Computed values

Compound & Symmetry & System & Theory & Remark & Result & observed \\
\hline
PNO & I2$_{1}$2$_{1}$2$_{1}$, no. 24 & +2% biaxial strain in the (010) plane & PBEsol & - & cell volume per atom 13.1 Å3/atom & - \\
Pb$_{2}$AlYMg & P3m1, no. 156 & - & LDA & - & single-crystal elastic constant C33 90.82 GPa; single-crystal elastic constant C44 31.12 GPa; VRH Poisson's ratio 0.289; polycrystalline longitudinal elastic wave velocity v$_{l}$ 3.641 km s⁻¹; transverse sound velocity v$_{t}$ of the polycrystalline aggregate 1.982 km s⁻¹; Debye temperature (elastic) 221.9 K & - \\
SnCu$_{2}$Zr & Fm$\bar{3}$m, no. 225 & - & r²SCAN & - & cell volume per atom 16.4 Å3/atom & - \\
AgCaSb & P6$_{3}$mc, no. 186 & - & LAK & - & theoretical band gap 0.34 eV & - \\
As2Sb2S3Se3 & R3m & - & PET-OMAD-S+D3(BJ) (machine-learned potential) & - & min. optical phonon freq. at Γ (imag. as negative) 28.10 1/cm & - \\
In$_{5}$N$_{3}$As$_{2}$ & R3m, no. 160 & - & PBEsol & - & cell volume per atom 19.9 Å3/atom & - \\
LiYSSe & R3m & - & PBEsol & - & effective mass of electrons 0.42 m0 & - \\
NaCs$_{3}$Te & Pm$\bar{3}$m, no. 221 & - & PET-MAD-S 1.6 (machine-learned potential) & without LO-TO splitting & highest phonon wavenumber at q = 0 (without LO–TO splitting) 133 1/cm & - \\
VTiSiC3 & P3m1 & - & HSE06 & - & formation energy per atom -0.09 eV atom⁻¹ & - \\
TaScMg$_{2}$O$_{6}$ & R3, no. 146 & -0.75% biaxial strain in the (0001) plane & r²SCAN & - & cell volume per atom 10.9 Å3/atom & - \\
Ru2NiAl3 & P-3m1 & at 7.5 GPa & HSE12s & - & cell volume per atom 12.1 Å3/atom & - \\
chalcopyrite-type ZnGeP$_{2}$ & - & -0.5% biaxial strain in the (110) plane & PBEsol & doubtful & total (electronic + ionic) dielectric constant 13.7 & unstrained ZnGeP2 (chalcopyrite, I-42d): static permittivity = 11.48 \\